DFT results

[r2SCAN ΔSCF] amorphous In-Zn oxide (In:Zn = 2:1), O atom (of a hydroxyl; neighbours In at 2.14 Å (which has 6 O), In at 2.17 Å (6 O); H at 0.976 Å; 0.98 Å from the defect) at interstitial H (charge -1; as a hydroxyl; nearest metals In at 2.5 Å, In at 2.8 Å, In at 2.8 Å, In at 3.1 Å and In at 3.4 Å) (remark: a learned potential made the glass; metals trap two of the electrons, and in HSE06 such forms are almost never as stable as charge +1; includes a lasting rearrangement of the glass; without the cell's charged background, about 0.2 eV higher per unit of positive charge): core-electron binding energy shift ΔCEBE of O 1s from the O mean in the defect-free film = 0.71 eV
[LDA] wurtzite-type Al0.67Sc0.33N doped with magnesium on 8.33% of the cation sites and oxygen on 8.33% of the anion sites, stress-free, Al28Sc16Mg4N44O4 SQS supercell, one configuration (remark: the same calculation in r2SCAN+rVV10 missed its lab check): piezoelectric coupling coefficient kt^2 = 33.2 %
[HSE06 ΔSCF on r2SCAN+rVV10 geometries] amorphous SiO2 bearing 4.1 OH groups per square nanometer, Si atom (in Cl5Si2; bonded to 3 Cl and Si) of the adsorbed product of the step O-H* + Si2Cl6 → O-Si(SiCl3)Cl2* + HCl (SiCl3 = trichlorosilyl), adsorbate coverage of 0.69 per nm² (remark: its lab check passed, but had no case like this; one small patch, and a learned potential made the glass; the surface is metastable, as it has a lower form; the product may have lower forms): Si 2p3/2 XPS binding energy referred to the vacuum level of the surface before adsorption and calibrated to a single measured peak = 108.78 eV, silicon 2p3/2 core-electron binding energy shift (ΔCEBE) from the same level in the substrate = -0.13 eV
[PBE0-D3(BJ)] gas-phase reaction AlMe2(CH2tBu) → AlMe2 + CH2tBu: Al-C internuclear distance to the outgoing ligand in the undissociated reactant = 1.968 Å, total bond order to the leaving ligand (Wiberg-Mayer analysis) = 0.82, relaxed force constant of the bond that breaks = 214 N/m, q_Bader(LG), reactant (LG = leaving group) = -0.76 e, electronic dissociation energy to frozen fragments = 366 kJ/mol
[transition-state theory with Eckart tunneling on ωB97M-V//ωB97X-D3(BJ)] gas-phase oxidative addition Ir(C2H4)Cp + H2O → IrH(C2H4)Cp(OH) (remark: this method missed its lab check on rates; may be far slower at low pressure): high-pressure-limit log₁₀(reaction efficiency per collision) at 100 °C = -5.8, high-pressure-limit log₁₀(reaction efficiency per collision) at 200 °C = -5.6, high-pressure-limit log₁₀(reaction efficiency per collision) at 300 °C = -5.4, high-pressure-limit log₁₀(reaction efficiency per collision) at 400 °C = -5.3
[transition-state theory on optB88-vdW//r2SCAN+rVV10] amorphous HfO2 surface bearing 6.7 OH groups per nm², reaction O-H* + HfCp(NMe2)3 → O-Hf(C5H5)(NMe2)2* + HNMe2 (HfCp(NMe2)3 = (cyclopentadienyl)tris(dimethylamido)hafnium) at a full inhibitor layer of pyrrole (bound by pyrrole + OH* → C4H4N* + H2O; 3.3 per nm²), less one molecule per cell,, A = 1.19 nm², P = 10 Pa (remark: not checked against measurements; an unconfirmed saddle; one patch of a glass that a learned potential made; with estimated vibrations): decadic logarithm of the rate coefficient in s⁻¹ for reaction out of the adsorbed state at 250 °C = -4.3
[LAK on r2SCAN geometries] InGaZnO4 (amorphous), Zn atom (bonded to 4 O; 3.82 Å from the defect) at interstitial H (charge -1; as a hydroxyl; nearest metals Zn at 2.4 Å, Ga at 2.4 Å, Zn at 2.7 Å, In at 3.1 Å and In at 3.3 Å) (remark: such values missed their lab check; a learned potential made the glass; metals trap two of the electrons, and in HSE06 such forms are almost never as stable as charge +1; includes a lasting rearrangement of the glass): ⁶⁷Zn quadrupolar coupling constant C_Q = 19.8 MHz
[PBE0-D3(BJ)//ωB97X-D3(BJ)] gaseous Pd(OAc)⁺, singlet, cation of: (acetato)palladium: singlet–triplet electronic energy gap (ET − ES) = 0.35 eV
[r2SCAN + dilute-defect thermodynamics with r2SCAN vibrations] RhSi [P213], Rh vacancy (remark: this method missed its lab check on diffusion in compounds): log10 of the equilibrium defect site fraction (per lattice site) at 400 °C, on-stoichiometry = -7.9, base-10 logarithm of the equilibrium number of defects per lattice site at 400 °C in off-stoichiometric material with 0.2 at.% excess rhodium = -13.2, base-10 logarithm of the equilibrium number of defects per lattice site at 400 °C in off-stoichiometric material with 0.2 at.% excess silicon = -2.4
[RPBE on rescaled rev-vdW-DF2 geometries] single Al-for-Ti substitution 1.1 Å under the mixed Si–Ti termination of Ti5Si3(0001) (remark: the same calculation in rev-vdW-DF2 missed its lab check on pure metals): substitutional energy of Al at the Ti site (μ_Al and μ_Ti from the pure solids) = 1.07 eV
[r2SCAN+rVV10 on rescaled rev-vdW-DF2 geometries] outward diffusion of N at the Al/Sc-terminated Al3Sc(111) surface, 1.1 N atoms/nm², from its most stable site up to 2.15 Å deep to that on the surface (remark: not checked against measurements): overall activation barrier Ea (not ZPE-corrected) = 0.48 eV
[r2SCAN] amorphous In-Ga-Zn oxide (In:Ga:Zn = 2:1:2), Zn atom (with a share of the trapped electrons; neighbours O at 1.94, 2.01 and 2.03 Å; nearest metal In at 2.53 Å; 4.33 Å from the defect) at interstitial H (charge -1; as a hydroxyl; nearest metals Zn at 2.6 Å, In at 2.7 Å, In at 2.7 Å, Zn at 2.9 Å and In at 2.9 Å) (remark: not checked against measurements; a learned potential made the glass; it may ionize in a larger cell; metals trap two of the electrons, and in HSE06 such forms are almost never as stable as charge +1; without the cell's charged background, about 0.2 eV higher per unit of positive charge; with the core hole its sign may differ): Zn 1s binding energy shift in the initial-state approximation, relative to the Zn mean in the pristine film = 0.36 eV, change in the atom's initial-state Zn 1s binding energy on introducing the defect = 0.14 eV
[PBE0-D3(BJ)//ωB97X-D3(BJ)] dissociative electron capture by gaseous NHCl to give NH⁻ and atomic chlorine (remark: not checked against measurements): 0 K thermochemical threshold energy = 2.52 eV
[RPBE on r2SCAN+rVV10 geometries] single Bi adatom on a free-standing h-BN monolayer containing a single B vacancy (remark: the same calculation in r2SCAN+rVV10 missed its lab check; the saddle is unconfirmed): ETS − E_free atom for penetration through the sheet = -0.18 eV, energy at the through-sheet saddle point with respect to an adatom on the defect-free sheet = -0.30 eV
[CCSD(T)//ωB97X-D3(BJ)] the gas-phase dissociative ionization e⁻ + Zn(iPr)2 → Zn(iPr)⁺ + iPr + 2 e⁻ (remark: not checked against measurements): 0 K thermochemical threshold energy = 9.45 eV
[one-shot HSE06 on r2SCAN+rVV10 orbitals and geometries] a free-standing (011) film of 8 cation layers cut from polar orthorhombic (Pca21) ZrO2, polar axis c, with 4 H2O taken up on each face per 38 Å² cell (remark: not checked against measurements; some molecules are loosely bound and turn easily; sensitive to the arrangement of H; the k-mesh can miss a band edge): Eea relative to the bulk conduction-band edge (positively polarised face) = 0.99 eV, Eea relative to the bulk conduction-band edge (negatively polarised face) = 1.86 eV